First-principles data

DFT-r2SCAN predicts that Na2Ag2ThS4 (C2/m, No. 12) has a mh* along b of 0.49 m_0, an effective mass of holes at an angle of 7° to [10−1] of 3.7 m_0 and a hole eff. mass (27° from ab-plane normal) of 8.4 m_0.